| Formula | Symmetry | System | Functional | Remark | Calculated Eg^dir [eV] | measured |
|---|---|---|---|---|---|---|
| orthorhombic SrCaMgAsSb(100) | Cmc21 | 9.0-Å-thick slab | LDA | - | 0.579 | - |
| rhombohedral RbNaHg2Br6(11-20) | R-3 | 10.7-Å-thick slab | HSE06 | - | 3.797 | - |
| Ga2AlB2As5 | Cm | (010) surface, 5.6 Å film | HISS | - | 1.053 | - |
| orthorhombic SbAsTe3 | Pnma | two-dimensional structure, 3-layer stack | HSE06+D3 | - | 1.055 | - |
| rhombohedral Ga3Al2P4Sb(11-20) | R3m | 7.9-Å-thick slab | HSE06 | - | 1.869 | - |
| RbLiSnF6 | P312 | (11-20) surface, 10.8 Å film | HSE12 | - | 5.111 | - |
| CdHg2Zn2Se5 | Imm2 | - | HISS | - | 1.165 | - |
| tetragonal Zr2N2O | I4/mmm | - | HSE06 | - | 3.064 | - |
| orthorhombic Ti3Pt2NiSi3(100) | Imm2 | 8.1-Å-thick slab | HISS | - | 0.340 | - |
| orthorhombic Fr2Pd3Te4(110) | Fmmm | 6.0-Å-thick slab | HSE06 | - | 0.467 | - |
| rhombohedral CaLaAsSe(11-20) | R3m | 8.6-Å-thick slab | HSE06 | - | 1.717 | - |
| PtS2 | R-3m | sheet, 3 layers | GW (G0W0 from r²SCAN) | - | 2.315 | - |
| Cu2SnS3 | Imm2 | (010) surface, 17.1 Å film | HSEsol | - | 0.674 | - |
| trigonal Sc2Se3 | P-3m1 | two-dimensional structure, 2-layer stack | HSE06+D3 | - | 2.914 | bulk Sc2Se3 (Fddd): band gap = 2.13 eV |
| tetragonal RbAgI2(100) | I-4m2 | 6.7-Å-thick slab | HSE06 | doubtful: the cell's symmetry or starting geometry may have kept it from a lower structure | 2.878 | - |
| Cd2Zn3S3Se2 | R3m | - | HSE06 | - | 1.721 | - |
| rhombohedral CsBiSTe(11-20) | R3m | 13.0-Å-thick slab | sX-LDA | - | 2.006 | - |
| tetragonal AcZnPO(100) | P4/nmm | 14.3-Å-thick slab | HSE06 | - | 1.710 | - |
| monoclinic LiVF6(010) | C2/m | 10.8-Å-thick slab | EV93 | - | 2.835 | - |
| hexagonal MgCN2(11-20) | P63/mmc | 6.5-Å-thick slab | r²SCAN+rVV10 | - | 3.890 | - |
| CaBi2O4 | Fdd2 | (010) surface, 8.9 Å film | SOGGA | - | 2.326 | - |
| tetragonal Na4UO5(001) | I4/m | 9.2-Å-thick slab | vdW-DF-cx | - | 2.041 | - |
| baryte-type CsMnO4(001) | - | 4.0-Å-thick slab | HISS+SOC | - | 4.291 | - |
| tetragonal Ga5As4Sb(100) | I-4 | 13.6-Å-thick slab | sX-LDA | - | 1.276 | - |